First-principles data

ordered Mg₀.₂₅Zn₀.₇₅Se (space group P4̄3m), interstitial Cu atom, alloy with ordered site occupancies, growth conditions best suited to forming the defect, μ_Cu − μ_Cu(elemental) = 0 eV by r2SCAN with HSE06 band edges + a hydrogenic model with r2SCAN's band mass (remark: a lower state may be missing; not checked against measurements) → charge-state 0 formation energy (EF at the VB maximum) 2.43 eV